DFT results

[PBEsol] monoclinic Ba3Ga4Si2 (C2/m, #12), neutral Si monovacancy (V_Si), cell size N_atoms = 27: electronic density of states near the Fermi level (within about 0.4 eV) = 0.584 states/eV per atom